[GGA-PBEsol] intermetallic Li2AgIn (space group F-43m) (remark: not checked against measurements): (ħω_p)² = 55.4 eV²
[r²SCAN] lithium silver germanide LiAg2Ge (space group Fm-3m) (remark: not checked against measurements): (ħω_p)² = 45.3 eV²
[RPBE] NaCl-type ZrP (remark: not checked against measurements): (ħω_p)² = 41.0 eV²
[r²SCAN] GaV2C MAX phase (remark: not checked against measurements): ħ²ω_p² (Drude, E ∥ a) = 20.0 eV², square of the intraband plasma energy along the c axis = 8.08 eV²
[RPBE] L12-ordered Au3Cu (remark: not checked against measurements): (ħω_p)² = 52.6 eV²
[r²SCAN] copper arsenide Cu2As (space group P4/nmm) (remark: not checked against measurements): ħ²ω_p² (Drude, E ∥ a) = 45.5 eV², square of the intraband plasma energy along the c axis = 28.7 eV²
[RPBE] C49 ZrSi2 (remark: not checked against measurements): ħ²ω_p² (Drude, E ∥ a) = 15.0 eV², squared Drude plasma frequency (ħω_p)² along b = 6.38 eV², square of the intraband plasma energy along the c axis = 17.4 eV²
[GGA-PBEsol] D022 TaAl3, tetragonal D0_22-ordered, space group I4/mmm (No. 139) (remark: not checked against measurements): ħ²ω_p² (Drude, E ∥ a) = 3.79 eV², square of the intraband plasma energy along the c axis = 4.37 eV²